Calculated properties

According to r2SCAN+rVV10, the (13-3) facet of Cu2Se3Si [Cc] (remark: may be polar) has a surface energy γ of 0.5 J/m2.
At the r²SCAN level, the (100) surface of Dy4NiIn [F-43m] (no spin) shows a surface energy γ of 1.2 J/m2.
At the r²SCAN level, the (0001) surface of Sc2NbNi9 [P63/mmc] (no spin) shows a surface energy γ of 2.1 J/m2.
According to r²SCAN, the (110) facet of ReTa2W [Fm-3m] has a surface energy γ of 3.3 J/m2.
At the r²SCAN level, the (101) facet of FeGaMn [Pnma] shows a surface energy γ of 1.7 J/m2.
At the r²SCAN level, the (0001) surface of NaMg4As3 [R-3m] shows a surface energy γ of 0.4 J/m2.
At the r²SCAN level, the (10-11) surface of Cu4SnP10 [R3m] (remark: may be polar) shows a surface energy γ of 0.8 J/m2.
At the r²SCAN level, the (221) surface of L12 ScAl3 [Pm-3m] shows a surface energy γ of 1.5 J/m2.
According to r²SCAN, the (211) surface of Bi12ZrO20 [I23] has a surface energy γ of 0.5 J/m2.
At the r2SCAN+rVV10 level, the (101) facet of Cd2CuInSe4 [I-42m] shows a surface energy γ of 0.6 J/m2.
According to r2SCAN+rVV10, the (331) surface of elpasolite Cs2LiYCl6 [Fm-3m] has a surface energy γ of 0.3 J/m2.
At the r²SCAN level, the (130) facet of HfMoO4 [Cmmm] shows a surface energy γ of 1.3 J/m2.
According to r²SCAN, the (20-21) facet of CaIn6Ni4 [P-6m2] (ISPIN = 1) has a surface energy γ of 0.9 J/m2.
At the r²SCAN level, the (332) facet of IrZr2 [I4/mcm] shows a surface energy γ of 1.9 J/m2.
According to r²SCAN, the (201) facet of Si2TaTi2 [P4/mbm] has a surface energy γ of 2.4 J/m2.
According to r²SCAN, the (112) facet of MoTaV [Imma] has a surface energy γ of 3.2 J/m2.
According to r2SCAN+rVV10, the (110) surface of orthorhombic I [Cmce] (remark: perhaps lowered by a distortion) has a surface energy γ of 0.1 J/m2.
According to r²SCAN, the (100) surface of Tm2Ni3In5 [Cmc21] (no spin) has a surface energy γ of 1.2 J/m2.
According to r2SCAN+rVV10, the (010) surface of RbCu2I3 [Cmcm] has a surface energy γ of 0.1 J/m2.
At the r²SCAN level, the (201) facet of AlNbO4 [C2/m] shows a surface energy γ of 0.6 J/m2.
According to GGA-PBEsol, the (111) facet of CoIn2 [Fddd] (ISPIN = 1) has a surface energy γ of 1.0 J/m2.
According to r²SCAN, the (311) facet of CV3Zr3 [Fd-3m] has a surface energy γ of 2.0 J/m2.
At the r²SCAN level, the (111) surface of Y4AuAl12 [Im-3m] shows a surface energy γ of 1.2 J/m2.
At the r²SCAN level, the (10-11) facet of Hf6InN [R-3] shows a surface energy γ of 1.9 J/m2.
According to r²SCAN, the (100) facet of Pr2Sm3Sn4 [P2_1/c] has a surface energy γ of 0.9 J/m2.
According to r2SCAN+rVV10, the (010) surface of Al4CO4 [Cmc21] has a surface energy γ of 1.6 J/m2.
According to r²SCAN, the (111) facet of Co3NPd [Pm-3m] has a surface energy γ of 1.9 J/m2.
At the r²SCAN level, the (01-12) surface of CaAlSiH [P3m1] (remark: may be polar) shows a surface energy γ of 0.9 J/m2.
According to r²SCAN, the (301) facet of IrMnO4 [I4_1md] (remark: may be polar) has a surface energy γ of 1.7 J/m2.
According to r²SCAN, the (010) facet of B3NiW3 [Cmcm] (ISPIN = 1) has a surface energy γ of 3.5 J/m2.
At the r²SCAN level, the (112) facet of GeHfV [I4/mmm] shows a surface energy γ of 2.0 J/m2.
According to r²SCAN, the (11-1) facet of HfO4Sn [P2/c] has a surface energy γ of 1.4 J/m2.